[r²SCAN] GeS, nanosheet, -0.5% in-plane biaxial strain: electron affinity χ = 3.32 eV